Simulation summary

ordered Cd0.5Zn0.5Te (P-4m2) was studied in PBEsol, where its volumetric mass density equals 5.854 g cm⁻³, its average nearest-neighbor distance ⟨d_NN⟩ equals 2.678 Å, its lattice parameter a equals 4.415 Å, its lattice parameter c equals 6.302 Å and its mean bond length between the Te site and its 4 nearest neighbours equals 2.714 Å.
Within PBE, zirconium ruthenium silicide (ZrRuSi2) (P4/mmm) is found to have a volumetric mass density of 6.749 g cm⁻³, an average nearest-neighbor distance ⟨d_NN⟩ of 2.767 Å, a lattice parameter a of 3.998 Å, a lattice parameter c of 3.825 Å and a mean bond length between the Ru site and its 12 nearest neighbours of 2.787 Å.
scandium yttrium aluminum oxide (ScYAl2O6) (Imm2) was studied in PBE, where its volumetric mass density equals 4.673 g cm⁻³, its average nearest-neighbor distance ⟨d_NN⟩ equals 1.952 Å, its lattice parameter a equals 5.225 Å, its unit-cell parameter b equals 7.476 Å, its lattice parameter c equals 5.164 Å and its mean bond length between the Sc site and its 12 nearest neighbours equals 2.628 Å.
Within rev-vdW-DF2, MoSbBr (P-6m2) is found to have a volumetric mass density of 7.337 g cm⁻³, an average nearest-neighbor distance ⟨d_NN⟩ of 2.730 Å, a lattice parameter a of 3.269 Å, a lattice parameter c of 14.56 Å and a mean bond length between the Mo site and its 6 nearest neighbours of 2.730 Å.
Within PBE, Zn4S2SeTe (P3m1) is found to have a volumetric mass density of 4.745 g cm⁻³, an average nearest-neighbor distance ⟨d_NN⟩ of 2.425 Å, a lattice parameter a of 4.032 Å, a lattice parameter c of 13.23 Å and a mean bond length between the Zn site and its 4 nearest neighbours of 2.476 Å.
Within PBEsol, chromium germanide (Cr3Ge2) (P-6m2) is found to have a volumetric mass density of 7.422 g cm⁻³, an average nearest-neighbor distance ⟨d_NN⟩ of 2.329 Å, a lattice parameter a of 4.039 Å, a lattice parameter c of 4.771 Å and a mean bond length between the Cr site and its 11 nearest neighbours of 2.558 Å.
BaPbLaPO6 (F-43m) (+3% biaxial strain in the (001) plane) was studied in PBEsol, where its volumetric mass density equals 7.234 g cm⁻³, its average nearest-neighbor distance ⟨d_NN⟩ equals 2.033 Å, its smallest first-neighbour distance of phosphorus equals 1.701 Å, its d_max from P to its first coordination shell equals 1.778 Å and its out-of-plane strain ε_⊥ for the (001) orientation equals -1.898 %.
Within PBEsol, CaIn2Te4 (I-4) is found to have a volumetric mass density of 5.331 g cm⁻³, an average nearest-neighbor distance ⟨d_NN⟩ of 2.845 Å, a lattice parameter a of 7.301 Å, a lattice parameter c of 9.118 Å and a mean bond length between the Ca site and its 4 nearest neighbours of 3.195 Å.